First-principles data

Calculations on a Cl atom (in Cl2Hf; bonded to Hf; accepting an H bond from O) of the adsorbed product of the step O-H* + O-HfCl3* → (O)2HfCl2* + HCl (earlier: HfCl4 binds at O-H and loses Cl as HCl) on hydroxylated α-Al2O3(0001), with 15.3 bridging OH per nm² (coverage 0.73 per nm²) with HSE06 ΔSCF on r2SCAN+rVV10 geometries (remark: not checked against measurements; the product may have lower forms) yield a core-level Cl 2p3/2 binding-energy shift (relative to Cl bonded to Hf in gaseous HfCl4) of -3.38 eV.

With RPBE ΔSCF on r2SCAN+rVV10 geometries, we obtain for a Cl atom (in ClW; bonded to W) of reacted WCl5 (split into ClW (on Mo) and 4 × Cl (on Mo)) on clean Mo(110) (coverage 0.89 per nm²) (remark: not checked against measurements; other products may be lower; a charge-transfer final state, so the main line may lie higher) a core-level Cl 2p3/2 binding-energy shift (relative to Cl bonded to H in gaseous HCl, after adding the adsorbate-free surface's work function) of -4.54 eV.

Calculations on a Cl atom (bonded to Zr; Cl-Zr 2.41 Å; one of 2 alike) of intact adsorbed ZrCl4 on amorphous SiO₂ with 4.1 Si-CH₃ groups/nm² (coverage 0.69 per nm²) with PBEsol ΔSCF on r2SCAN+rVV10 geometries (remark: not checked against measurements; one small patch, and a learned potential made the glass; at best metastable, as a reacted form is lower) yield a core-level Cl 2p3/2 binding-energy shift (relative to Cl bonded to Zr in gaseous ZrCl4) of -2.80 eV.

Calculations on a Cl atom (bonded to Si; one of 3 alike) of intact adsorbed Si2Cl6 on (2×2)-O/Ru(0001) (0.25 ML, hcp hollow) (coverage 0.99 per nm²) with PBEsol ΔSCF on r2SCAN+rVV10 geometries (remark: not checked against measurements; at best metastable, as a reacted form is lower) yield a core-level Cl 2p3/2 binding-energy shift (relative to Cl bonded to Si in gaseous Si2Cl6, after adding the adsorbate-free surface's work function) of -2.01 eV.

With PBEsol ΔSCF on r2SCAN+rVV10 geometries, we obtain for a Cl atom (bonded to Hf; one of 2 alike) of intact adsorbed HfCl4 on Ir(111)-(2×2) with 0.25 ML of O in fcc sites (coverage 0.98 per nm²) (remark: not checked against measurements) a core-level Cl 2p3/2 binding-energy shift (relative to Cl bonded to Hf in gaseous HfCl4, after adding the adsorbate-free surface's work function) of -2.37 eV.